Crystal; Case; Method; Volume [Å³ per atom]
1T-Te2Zr; -0.8% uniaxial strain along [1-100]; rev-vdW-DF2; 29.7